O vacancy with 2 H atoms added near the interface between orthorhombic HfO₂(100) and amorphous SiO₂, at a depth of 0.3 Å in orthorhombic HfO₂, measured from interface 1 / HISS (remark: one site in one model; a metastable level in HSE06; the same calculation in HSE06 missed its lab check) / ε(+2/+1) − E_VBM (orthorhombic HfO₂) 5.54 eV / ε(+1/0) − E_VBM (orthorhombic HfO₂) 3.37 eV
HfO₂ (hafnium(IV) oxide) (Pca2₁), Y–C defect pair (Y_{Hf}–C_{O}), charge-state-specific ground-state geometry / HSE06 (remark: not checked against measurements) / trace of the relaxation volume tensor for q = +1, EF at the VBM 10.8 Å³ / V_rel (q = +1, EF = CBM) 12.2 Å³ / dΔE_f/dε for (001) in-plane biaxial strain (positive in tension), q = +1, εF = 0 at the VBM -251 meV/% / formation energy change per unit tensile strain under [100] uniaxial stress, q = +1, EF at the valence band maximum -17 meV/%
N_Se-substituted γ-InSe (R3m) at an N fraction of 3.12% on the Se site, 5.3×10²⁰ cm⁻³, bulk layered crystal, charge-neutral dopants in a periodic supercell, site adjacent to 3 In (upper half of its layer in z), lattice of the undoped host from r2SCAN+rVV10, local symmetry 3m, spin-orbit omitted / TASK on r2SCAN+rVV10 geometries (remark: not checked against measurements; another form is close in energy, and other methods may prefer it; its carriers are neither clearly free nor bound; the valence band edge is ill-defined) / calculated first moment of the minority-spin N p-derived in-gap band, measured from the VBM 0.11 eV / calculated lowest energy of the minority-spin N p-like state in the forbidden gap, measured from the valence-band maximum 0.01 eV / calculated maximum energy of the minority-spin N p-derived gap states above the VBM 0.24 eV / occupation of the in-gap N p level in the minority-spin channel 3.0 % / share on N of the minority-spin N p level in the gap 37 %
Mo (molybdenum) (Im3̄m), randomly distributed Pt_Mo substitutional defects, N_defects/N_sites = 3.0/100 / PBEsol / ρ_calc 10.8 g/cc / volume change relative to the perfect crystal with the same number of lattice sites (uncertainty at least 0.5 percentage points) -0.1 %